DFT results

formula & symmetry & case & functional & remark & result \\
\hline
L10 PtFe & - & (110) face, 7.6 Å thick & PBEsol & - & DOS near E$_F$ (about ±0.2 eV) 1.109 states/eV per atom; spin polarization ratio near the Fermi energy -50.26 %; largest on-site spin moment 3.053 μ_B \\
CoPd & R-3m & (11-20) surface, 6.7 Å film & LDA & - & DOS near E$_F$ (about ±0.2 eV) 1.384 states/eV per atom; spin polarization ratio near the Fermi energy -74.81 %; largest on-site spin moment 2.006 μ_B \\
Ca$_2$CuO$_2$Br$_2$ & #139 & two-dimensional (2D) nanosheet, layer number N = 1 & r²SCAN+D3(BJ) & - & DOS near E$_F$ (about ±0.2 eV) 0.114 states/eV per atom \\
Fe$_2$SSe & #11 & two-dimensional (2D) nanosheet, layer count 3 & rVV10 & doubtful & DOS near E$_F$ (about ±0.2 eV) 0.616 states/eV per atom \\
AlSb & #63 & (100) face, 10.9 Å thick & PBE+D4+SOC & doubtful & DOS near E$_F$ (about ±0.2 eV) 0.470 states/eV per atom \\
LaNiBN & #129 & - & r²SCAN & - & DOS near E$_F$ (about ±0.2 eV) 0.434 states/eV per atom \\
C49 TiSi2 & Cmcm & (001) surface, 5.4 Å film & LDA & - & DOS near E$_F$ (about ±0.2 eV) 0.513 states/eV per atom \\
TiNbO$_4$ & #65 & - & PBEsol & - & DOS near E$_F$ (about ±0.2 eV) 0.560 states/eV per atom \\